With HISS, we obtain for a Si dangling bond (backed by two C and one N) with added H near the interface of nitrided SiO2 on 4H-SiC(11-20) (0.7 Å into the 4H-SiC from interface 1) (remark: one site in one model; shallow levels aren't counted; a lower structure may be missing) a q (stable for all E_F in the 4H-SiC gap) of 0.00 e.